## orthorhombic La₃RuN [Pnma]
DFT (r2SCAN) results
CIELAB lightness L*: 75
CIELAB a* (+ red, − green): 1
b* (CIELAB color): 1
chroma (C*_ab): 2

## monoclinic Ba₃RhAg [P2₁/m]
DFT (r2SCAN) results
CIELAB lightness L*: 71
CIELAB a* (+ red, − green): 0.00
b* (CIELAB color): 0.00
chroma (C*_ab): 0.00